Calculated properties

Zr₂NiAl₈ [P4/mmm]
functional: DFT-r2SCAN
ΔEf: -0.51 eV atom⁻¹

Mn5Ge [Cmmm]
functional: r²SCAN+rVV10
surface energy of the most stable facet and termination: 1.47 J/m²
work function of the most stable termination of the lowest-energy surface: 4.23 eV

Mg₄NiRh₃ [R3̄m]
functional: DFT-r2SCAN
net magnetization: 0.00 μB/atom

AuSbO₃ [C2/m]
functional: DFT-r2SCAN
net magnetization: 0.00 μB/atom

Zr₂Zn₂In [Cmmm], (1 5 1) slab
functional: DFT-r2SCAN
workfunction: 3.97 eV

SrTm₂O₄ [Pnma]
functional: r²SCAN+rVV10
remark: 4f moments left out
net magnetization: 0.00 μB/atom

niobium indium carbide MAX phase [P6₃/mmc]
functional: DFT-r2SCAN
density: 8.20 g/cm3
decomposition energy (negative if stable): -49 meV atom⁻¹
energy of cohesion: 6.23 eV atom⁻¹
DOS at the Fermi level: 0.42 per eV per atom
experiment: density 8.3 g/cm³ (theoretical density from lattice parameters)

Mg₈AgBe₇Si₁₆P₃₂ [I4̄]
functional: DFT-r2SCAN
ΔEf: -0.41 eV atom⁻¹